Formula & Space group & Case & Theory & Remark & Result \\
\hline
boron nitride & No. 216 & arsenic interstitial (As_i), charge -1, no free-carrier scattering & PBEsol (partly with r²SCAN force constants) + T-matrix and Boltzmann transport & the same calculation in r2SCAN missed its lab check on dopants that give free carriers; the defect's scattering is probably a little low; from a small supercell, whose images affect the defect strongly & k_L (300 K, defect conc. 1e17 cm⁻³) 861 W/m-K; lattice thermal conductivity (LTC) with 1 × 10^18 defects/cm^3 at room temperature 809 W/m-K; κ_L at room temperature with 1 × 10¹⁹ defects/cm³ 591 W/m-K; lattice thermal conductivity (LTC) with 1 × 10^20 defects/cm^3 at room temperature 254 W/m-K \\
rutile tin dioxide & - & substitutional yttrium impurity at the tin site (Y_Sn), charge -1, no free-carrier scattering, 1e20 defects/cm³, averaged over directions & r²SCAN + T-matrix and Boltzmann transport & this method missed its lab check on dopants that give free carriers; the defect's scattering is probably a little low & κ_L (300 K, defect IFC perturbation only) 38.8 W/m-K \\